Simulation summary

Compound  Case  Functional  Result
Ge(100) (2×1) dimer surface, one OH and one H per dimer, OH on the same-side atom of successive dimers  reaction O-H* + WF6 → O-WF5* + HF (first ligand exchange), lateral cell area of 1.28 nm²  r2SCAN+rVV10  product-state bond length of the newly formed W–O bond 1.80 Å
hydroxylated α-cristobalite SiO2(101) with 4.9 single silanols per nm²  reaction O-WF5* + H2O2 → O-WF4(OOH)* + HF (co-reactant's ligand exchange; following O-H* + WF6 → O-WF5* + HF; the grafted W is bonded to one O of the surface), lateral cell area of 1.63 nm²  r2SCAN+rVV10  product-state bond length of the newly formed W–O bond 1.90 Å; product-state bond length of the newly formed H–O bond 0.96 Å